Simulation summary

According to r2SCAN+rVV10 with HSE06 band edges, Cmcm LaRh(010) on a R-3m SrCN2(01-12) substrate (remark: this method failed a lab check: a barrier's change between two metals on one substrate) has an electron barrier of 1.07 eV and a hole barrier of 3.34 eV.